Q: What does SevenNet-l3i5 (machine-learned potential) give for ordered Sr$_{0.5}$Ca$_{0.5}$F (space group R$\bar{3}$m, #166)?
A: The formation enthalpy is -2.87 eV atom⁻¹.

Task: estimate the DFT (PBEsol) result for GaCdAgTe$_{3}$ (space group Cm, #8) (remark: without LO-TO splitting).
Answer: highest-frequency Γ mode without LO–TO splitting 213 cm⁻¹

Task: estimate the r2SCAN meta-GGA result for IrLi$_{2}$Na$_{2}$O$_{4}$ (space group C2/m, #12).
Answer: formation enthalpy -1.56 eV atom⁻¹

Task: estimate the r2SCAN+D3(BJ) result for the neutral C interstitial ($\mathrm{C_{i}}$) in Zn$_{3}$Cu$_{2}$PtHf$_{3}$ (space group P31m, #157) (27-atom simulation cell).
Answer: near-Fermi-level density of states (DOS, window half-width ≈ 0.4 eV) 0.568 states/eV per atom

Task: estimate the WC result for ordered FeNi$_{5}$As$_{0.5}$P$_{0.5}$ (space group I4/mmm, #139).
Answer: net magnetic moment μ 0.68 μB/atom

Task: estimate the DFT (PBEsol) result for a Cu dopant on a Fe site (CuFe) in WFeBa$_{2}$O$_{6}$ (space group Fm$\bar{3}$m, #225) (sublattice concentration 1/4).
Answer: ΔE$_{sub}$ 1.15 eV

Task: estimate the HSE06 hybrid DFT result for the (1 1 0) face of GaMoTa$_{2}$ (space group P4/mmm, #123) (slab thickness = 9.4 Å).
Answer: near-Fermi-level density of states (DOS, window half-width ≈ 0.2 eV) 0.539 states/eV per atom

Task: estimate the DFT (PBEsol) result for the (1 1 0) face of Pd$_{2}$CaSb (space group Pnma, #62) (slab thickness = 7.8 Å).
Answer: electron work function 4.22 eV

Q: What does WC give for Hf6PtBi (space group Pm-3)?
A: The near-Fermi-level density of states (DOS, window half-width ≈ 0.4 eV) is 0.879 states/eV per atom.

Q: What does DFT (PBEsol) give for Ge substituting for In in HfAuIn (space group P-6m2) (1 in 12)?
A: The ΔE$_{sub}$ is -0.36 eV.

Task: estimate the HISS result for the (100) surface of AcZnPO (space group P4/nmm) (10.2 Å film).
Answer: electron affinity χ 2.40 eV

Task: estimate the r2SCAN meta-GGA result for a Pd dopant on a Ru site (PdRu) in Co$_{7}$RuTa$_{3}$Ti (space group R3m, #160) (sublattice concentration 1/4).
Answer: near-Fermi-level density of states (DOS, window half-width ≈ 0.4 eV) 1.052 states/eV per atom, degree of spin polarisation around E$_{F}$ -8.63 % and maximum local spin moment 1.596 Bohr magnetons

Task: estimate the r2SCAN meta-GGA result for a neutral Al antisite on the W site (AlW) (next to 12 Al) in Al$_{5}$W$_{2}$Ti (space group P4/mmm, #123) (32-atom simulation cell).
Answer: near-Fermi-level density of states (DOS, window half-width ≈ 0.4 eV) 0.476 states/eV per atom

Q: What does HSE06 hybrid DFT give for the (100) surface of CuGaAl (space group P4/nmm) (10.2 Å film) (remark: doubtful)?
A: The electron work function is 4.47 eV.

Q: What does r2SCAN meta-GGA give for the (10$\bar{1}$0) face of Co$_{3}$Fe$_{2}$Ge (space group P$\bar{3}$m1, #164) (slab thickness = 6.9 Å)?
A: The mean nearest-neighbor separation is 2.391 Å, the slab thickness between the outermost nuclei is 5.755 Å and the minimum atomic pair distance r$_{min}$ is 2.329 Å.

Task: estimate the HSE06 hybrid DFT result for the (11-20) surface of HfZrN (space group P3m1) (4.8 Å film).
Answer: electron work function 3.16 eV